First-principles data

amorphous In-Ga oxide (In:Ga = 2:1), In atom (bonded to 6 O; to 5 O without the defect; 2.62 Å from the defect) at an O vacancy holding two H (charge 0; as two H on metals; the missing O was bonded to 2 In and 2 Ga; nearest metals In at 1.9 Å, Ga at 2.1 Å, In at 2.1 Å, Ga at 2.9 Å and Ga at 3.4 Å) by LAK on r2SCAN geometries (remark: such values missed their lab check, which had only other elements; a learned potential made the glass; includes a lasting rearrangement of the glass) -> C_Q(¹¹⁵In) 164 MHz
amorphous In-Zn-O with In:Zn = 2:1, In atom (bonded to 5 O; to 6 O without the defect; 3.60 Å from the defect) at interstitial H (charge -1; as a hydroxyl; nearest metals In at 2.4 Å, In at 2.7 Å, In at 2.7 Å, In at 2.8 Å and Zn at 2.8 Å) by DFT (r2SCAN) (remark: such values missed their lab check, which had only other elements; a learned potential made the glass; the structure isn't a minimum in HSE06; it may ionize in a larger cell; metals trap two of the electrons, and in HSE06 such forms are almost never as stable as charge +1) -> C_Q(¹¹⁵In) -290 MHz, quadrupole asymmetry parameter η 0.30
amorphous In-Ga-Zn-O (In:Ga:Zn = 10:1:1), In atom (bonded to 5 O; 3.49 Å from the defect) at interstitial H (charge -1; as H on metal; nearest metals In at 1.7 Å, Zn at 2.2 Å, Ga at 3.0 Å, In at 3.1 Å and In at 3.5 Å) by HSE06 on r2SCAN geometries (remark: such values missed their lab check, which had only other elements; a learned potential made the glass; usually not the lowest form at this charge; includes a lasting rearrangement of the glass) -> C_Q(¹¹⁵In) -314 MHz
amorphous In-Zn-O with In:Zn = 5:1, In atom (bonded to 6 O; 3.68 Å from the defect) at an O vacancy holding one H (charge +1; as H on metal; the missing O was bonded to 1 In and 2 Zn; nearest metals Zn at 1.8 Å, Zn at 1.9 Å, In at 2.0 Å, In at 3.2 Å and In at 3.7 Å) by DFT (r2SCAN) (remark: such values missed their lab check, which had only other elements; a learned potential made the glass) -> C_Q(¹¹⁵In) -230 MHz, quadrupole asymmetry parameter η 0.87
amorphous In-Zn oxide (In:Zn = 1:2), In atom (bonded to 6 O at 2.17 to 2.34 Å), defect-free, quenched sample 7 by HSE06 on r2SCAN geometries (remark: such values missed their lab check, which had only other elements; a learned potential made the glass) -> C_Q(¹¹⁵In) 107 MHz
amorphous In-Ga-Zn oxide (In:Ga:Zn = 3:2:1), In atom (bonded to 5 O at 2.05 to 2.24 Å), defect-free, quenched sample 4 by HSE06 on r2SCAN geometries (remark: such values missed their lab check, which had only other elements; a learned potential made the glass) -> C_Q(¹¹⁵In) 290 MHz
amorphous In-Ga-Zn-O (In:Ga:Zn = 3:1:1), In atom (bonded to 6 O; 2.88 Å from the defect) at an O vacancy holding two H (charge 0; as two H on metals; the missing O was bonded to 4 In; nearest metals In at 2.1 Å, In at 2.2 Å, In at 2.4 Å, In at 2.6 Å and In at 3.8 Å) by DFT (r2SCAN) (remark: such values missed their lab check, which had only other elements; a learned potential made the glass; the structure isn't a minimum in HSE06) -> C_Q(¹¹⁵In) 229 MHz, quadrupole asymmetry parameter η 0.39
amorphous In-Ga-O with In:Ga = 3:1, In atom (bonded to 6 O; 2.62 Å from the defect) at interstitial H (charge -1; as a hydroxyl; nearest metals Ga at 2.3 Å, In at 2.4 Å, Ga at 2.6 Å, In at 2.6 Å and In at 3.4 Å) by LAK on r2SCAN geometries (remark: such values missed their lab check, which had only other elements; a learned potential made the glass; it may ionize in a larger cell; metals trap two of the electrons, and in HSE06 such forms are almost never as stable as charge +1) -> C_Q(¹¹⁵In) 183 MHz